* 4H-SiC (P6$_{3}$mc), Si-site Au (Au$_{\mathrm{Si}}$), 4H polytype, charge -2, spin 1/2, on the hexagonal site of Si, about Cs symmetry, nucleus: Si with 4 C at 1.84 to 1.90 Å, 3.07 Å from the atom with the most spin, mean of 2 alike: HSE (remark: rough, as it's sensitive to the k-mesh; the isotropic part lacks core polarization) isotropic hyperfine constant a(²⁹Si) 18.6 MHz, A$_{dip}$(²⁹Si) (A∥ = A$_{iso}$ + 2A_dip) -0.61 MHz
* Si, Se-H pair (Se$_{\mathrm{Si}}$–H$_{\mathrm{i}}$), charge 0, spin 1/2, about C3v symmetry, nucleus: Si with 1 H at 1.53 Å and 3 Si at 2.33 Å, 4.59 Å from the atom with the most spin: DD-PBE0 on HSE06 geometries (remark: the cell is far too small for this state; the isotropic part lacks core polarization) isotropic hyperfine constant a(²⁹Si) -32.1 MHz, A$_{dip}$(²⁹Si) (A∥ = A$_{iso}$ + 2A_dip) -0.08 MHz